DFT results

compound, case, functional, remark, standard deviation over samples of the formation energy at the most stable site (charge +1) [eV], "standard deviation over samples of the formation energy at the most stable site (charge -1, counting only the hydride at -1) [eV]"
a-In-Al-Zn-O (In:Al:Zn = 3:1:2) containing an H_i defect, "electron chemical potential at the CBM, ½H₂ as the reservoir", hybrid DFT (HSE06), a learned potential made the glass; not checked against measurements, 0.13, 0.09